When an O atom (in C3H9O4Si; bonded to O and Si) of the adsorbed product of the step O-SiHMe(OEt)* + O3 → O-SiH(OEt)(OOOMe)* (earlier: SiHMe(OEt)2 binds at O-H and loses OEt as EtOH) on α-cristobalite SiO2(101) with 4.9 single silanols per nm² (coverage 0.61 per nm²) is calculated with r²SCAN ΔSCF on r²SCAN+rVV10 geometries (remark: its lab check passed, but had no case like this; the product may have lower forms; less sure, as electrons probably drifted into a level that the hole pulls down), the O 1s BE (vs. E_vac of the adsorbate-free surface, one-point calibration to experiment) is 538.34 eV, the oxygen 1s core-electron binding energy shift (ΔCEBE) from the same level in the substrate is 0.37 eV and the final-state (screening) contribution to the O 1s binding energy shift from the substrate line is -0.61 eV.
We ran LAK on r²SCAN geometries on an O atom (neighbours Ga at 1.86 Å (which has 4 O), Ga at 1.87 Å (4 O), Ga at 1.92 Å (4 O); 2.07 Å from the defect) at an O vacancy (charge +2; the missing O was bonded to 3 Ga; nearest metals Ga at 2.1 Å, Ga at 2.2 Å, Ga at 3.0 Å, Ga at 3.1 Å and Ga at 3.3 Å) in amorphous-phase Ga₂O₃ (remark: such values missed their lab check; a learned potential made the glass) and found that its ¹⁷O C_Q is 6.78 MHz and its ηQ is 0.27.
We ran HSE06 ΔSCF on a Si atom (bonded to 1 O at 1.69 Å and 3 Si at 2.35 to 2.36 Å; 1.8 Å from the defect's centre; 0.7 Å into the Si from the interface) at a regular Si-Si bond with added H (charge -1; 0.3 Å into the amorphous SiO2 from the interface) in a stack of SiO₂ film on the Si(001) substrate (remark: atoms' shifts narrowly missed their lab check; one small model of the interface; the passivant doesn't stay bonded at the defect; the frozen core made Si's shifts 12% too large in test molecules) and found that its Si 2p core-level shift (CLS) referenced to the same atom in the defect-free cell is -0.43 eV.
When Li on Al's site next to Ti on Al's site in wurtzite AlN [P63mc] (charge +1, spin 1, about C1 symmetry, nucleus: N with 3 Al at 1.89 to 1.92 Å and 1 Li at 2.16 Å, with the most spin) is calculated with PBEsol on HSE06 geometries (remark: the ground state is unsure), the ¹⁴N Fermi contact hyperfine constant is 6.52 MHz, the ¹⁴N anisotropic hyperfine constant b (A∥ = a + 2b) is 13.2 MHz, the ¹⁴N NQCC is 4.10 MHz and the ∫(ρ↑ − ρ↓) dV over the atom's Voronoi cell is 0.581 electrons.
We ran ωB97M-V/SMD//B3LYP-D4 with no outer waters on the aqueous conversion of [Sn(C2H3O2)2(OH)2(H2O)2] (octahedral, singlet, ligand bound by 2 carboxyl O) to [Sn(C2H3O2)2(OH)2] (octahedral, singlet, ligand bound by 4 carboxyl O) (balanced by liquid water; ligand, in any protonation state: acetate) (remark: not checked against measurements) and found that its ΔG° at 25 °C is -9.9 kJ/mol.
We ran HSE06 ΔSCF on r²SCAN+rVV10 geometries on a surface Al atom (bonded to 5 O; 2.4 Å below the adsorbate-free surface's top heavy atom) beside intact adsorbed PH3 on bare amorphous Al2O3 (coverage 0.90 per nm²) (remark: its lab check passed, but had no case like this; one small patch, and a learned potential made the glass; its calibration, in a metal, may not carry over) and found that its Al 2p3/2 BE (vs. E_vac of the adsorbate-free surface, one-point calibration to experiment) is 80.23 eV.
When an O atom (neighbours Zn at 1.90 Å (which has 4 O), Zn at 1.92 Å (4 O), Zn at 1.96 Å (4 O), Zn at 2.16 Å (4 O); 3.8 Å from the defect) at an O vacancy holding one H (charge -1; as H on metal; the missing O was bonded to 2 In and 2 Zn; nearest metals Zn at 1.9 Å, In at 1.9 Å, Zn at 2.4 Å, In at 2.6 Å and Zn at 3.0 Å) in amorphous In-Zn mixed oxide with a molar In-to-Zn ratio of 1:2 is calculated with DFT (r2SCAN) (remark: such values missed their lab check; a learned potential made the glass; it may ionize in a larger cell; metals trap two of the electrons, and in HSE06 such forms are almost never as stable as charge +1), the ¹⁷O C_Q is 3.09 MHz and the ηQ is 0.50.
When Zn_Al point defect close to the interface of amorphous Al₂O₃ on amorphous InGa₃Zn₂O₈ (2.0 Å into the amorphous Al2O3 from interface 2, at a site bonded to 4 O, Fermi level at the VBM of amorphous InGa3Zn2O8, against hcp Zn and fcc Al) is calculated with hybrid DFT (HSE06) (remark: one site in one model; a hybrid's energy for a metal is a doubtful reference; not checked against measurements), the defect formation energy in charge state 0 is 5.47 eV and the defect formation energy in charge state -1 is 7.02 eV.